DFT results

HSE06 hybrid DFT run on C3H5N5O in P21/c finished: calculated VBM–CBM gap = 4.8 eV
r2SCAN+rVV10 run on rubidium cerium selenide (Rb2Ce2Se5) in Cmce, orthorhombic finished: calculated VBM–CBM gap = 0.5 eV
HSE06 hybrid DFT run on ABW-type LiZnPO4·H2O finished: calculated VBM–CBM gap = 6.2 eV
r2SCAN+rVV10 run on Y5Sb4As in I4/mmm finished: calculated VBM–CBM gap = 0.0 eV
HSE06 hybrid DFT run on Ti3O3N2 in Cmcm finished: calculated VBM–CBM gap = 2.7 eV
HSE06 hybrid DFT run on platinum tin sulfide (PtSnS4) in P2/m, monoclinic finished: calculated VBM–CBM gap = 1.8 eV
HSE06 hybrid DFT run on lithium gold fluoride (LiAuF5) in P-1, triclinic finished: calculated VBM–CBM gap = 3.1 eV
HSE06 hybrid DFT run on thallium terbium bismuth sulfide (Tl2TbBiS4) in P2/m, monoclinic (remark: 4f levels left out) finished: calculated VBM–CBM gap = 1.3 eV
r2SCAN+rVV10 run on Cs2K2ZnBi2 in R-3m finished: calculated VBM–CBM gap = 0.9 eV
GW (G0W0 from r2SCAN) run on Ba3(AsO4)2 in R-3m finished: calculated VBM–CBM gap = 7.3 eV
HSE06 hybrid DFT run on Ag2MgP2S6 in C2/c finished: calculated VBM–CBM gap = 3.5 eV
HSE06 hybrid DFT run on potassium silver oxide (KAgO) in I4/mmm, tetragonal finished: calculated VBM–CBM gap = 2.9 eV
r2SCAN meta-GGA run on cesium rubidium zinc oxide (Cs3Rb3Zn2O5) in Cm, monoclinic finished: calculated VBM–CBM gap = 2.1 eV
r2SCAN meta-GGA run on barium lanthanum manganese nitride (BaLa2MnN4) in Cmcm, orthorhombic finished: calculated VBM–CBM gap = 0.0 eV
r2SCAN meta-GGA run on intermetallic Cu2NiAl in Pmmn, orthorhombic finished: calculated VBM–CBM gap = 0.0 eV
HSE06 hybrid DFT run on Na2TlAcBr6 in R3 finished: calculated VBM–CBM gap = 5.0 eV